Calculated properties

near-interface hydrogen interstitial in HfO2/SiO2/strained Si0.75Ge0.25(001) (lattice-matched in plane to Si), defect 6.6 Å deep in Si0.75Ge0.25 from interface 4, bottom (001) face adjoining SiO2, attached to 2 Si when its charge is +1 and 1 Si when it is -1 / HSE06 (remark: one site in one model) / net spin magnetic moment in charge state -1: 0.00 μB / H–Si bond length, the shortest bond of the H atom, in charge state -1: 1.625 Å / IAO atomic charge of H for the defect in charge state -1: -0.22 e
Si vacancy near the interface of SiO2 on Si(001) under 1.5% biaxial compression, 2.1 Å into the Si from interface 1, at a site bonded to 4 Si / HSE06 (remark: one site in one model) / net spin magnetic moment in charge state -2: 0.00 μB / shortest Si-Si distance across the vacancy in charge state -2: 2.52 Å
an O vacancy near the interface of amorphous Al2O3 on amorphous SiO2, 5.2 Å into the amorphous Al2O3 from interface 1, at a site bonded to 4 Al / HSE06 (remark: one site in one model) / net spin magnetic moment in charge state +2: 0.00 μB / shortest Al-Al distance across the vacancy in charge state +2: 3.17 Å
Sb on Ga's site in free-standing monolayer GaSe / HSE06 (remark: such sites, shapes and spins missed their lab check) / net magnetic moment from spin at q = -2: 0.0 μB / distance from Sb to the nearest Ga atom, charge state q = -2: 2.56 Å / Sb Bader charge, charge state -2: 0.05 e
Cl substituting for O in free-standing monolayer SnO / HSE06 (remark: the same atoms are lower as another defect; such sites, shapes and spins missed their lab check) / net magnetic moment from spin at q = -2: 1 μB / distance from Cl to the nearest Sn atom, charge state q = -2: 2.62 Å / Cl Bader charge, charge state -2: -0.71 e
sulfur occupying one molybdenum site in a single layer of 2H-MoS2 in vacuum with both in-plane lattice constants reduced by 2% / HSE06 (remark: such sites, shapes and spins missed their lab check) / net magnetic moment from spin at q = +1: 1 μB / net magnetic moment from spin at q = -1: 1 μB / net magnetic moment from spin at q = -2: 0.0 μB
Se on Te's site in free-standing monolayer 2H-MoTe2 / HSE06 (remark: such sites, shapes and spins missed their lab check) / net magnetic moment from spin at q = 0: 0.0 μB / distance from Se to the nearest Mo atom, charge state q = 0: 2.52 Å / Se Bader charge, charge state 0: -0.62 e / distance from Se to the nearest Mo atom, charge state q = -1: 2.53 Å / Se Bader charge, charge state -1: -0.64 e
O vacancy with added NH near the a-Al2O3/a-InGaZnO4 interface, distance from interface 1 into the amorphous InGaZnO4: 6.4 Å / HSE06 (remark: one site in one model; the passivant doesn't stay bonded at the defect) / net spin magnetic moment in charge state +3: 1 μB / largest Hirshfeld atomic magnetic moment, on O, in charge state +3: 0.47 μB
an O vacancy near the interface of amorphous SiO2 on amorphous InGaZnO4 (model 2), 6.6 Å into the amorphous InGaZnO4 from interface 1, at a site bonded to 3 Ga + 1 In / HSE06 (remark: one site in one model) / net spin magnetic moment in charge state +1: 1 μB / shortest Ga-Ga distance across the vacancy in charge state +1: 3.39 Å / largest Hirshfeld atomic magnetic moment, on Ga, in charge state +1: 0.31 μB
a Si dangling bond (backed by three Si) with N in place of the Si near the interface of HfO2 on Si(001), 0.6 Å into the Si from interface 1, the upper (001) face of Si against HfO2 / HSE06 (remark: one site in one model) / net spin magnetic moment in charge state -1: 1 μB / N–Si bond length, the shortest bond of the N atom, in charge state -1: 1.834 Å / IAO atomic charge of N for the defect in charge state -1: -1.02 e / largest Hirshfeld atomic magnetic moment, on Si, in charge state -1: 0.13 μB
an O vacancy near the interface of SiO2 on GaN(1-100), 1.4 Å into the amorphous SiO2 from interface 2, at a site bonded to 2 Si / HSE06 (remark: one site in one model) / net spin magnetic moment in charge state +1: 1 μB / shortest Si-Si distance across the vacancy in charge state +1: 4.05 Å / largest Hirshfeld atomic magnetic moment, on Si, in charge state +1: 0.64 μB
Ti_Hf defect in a free-standing 1T-HfSe2 monolayer / HSE06 (remark: such sites, shapes and spins missed their lab check) / net magnetic moment from spin at q = -1: 1 μB / distance from Ti to the nearest Se atom, charge state q = -1: 2.62 Å / Ti Bader charge, charge state -1: 1.66 e